First-principles data

With r²SCAN+rVV10, we obtain for a shorted capacitor of polar (Pca21) Hf0.5Zr0.5O2 (111) between Au(111) electrodes (6 cation planes thick, ordered alloy, fcc Au strained to fit the film, abrupt single-domain model, polarization counted from cubic fluorite, at the interface that the polarization points away from) (remark: not checked against measurements; the electrode is strained by up to 7.2%; an electrode reconstructed) an areal density of contacts from the film's Hf to the electrode's Au of 2.2 per nm², a shortest length of contacts from the film's Hf to the electrode's Au of 3.44 Å and a mean length of contacts from the film's Hf to the electrode's Au of 3.44 Å.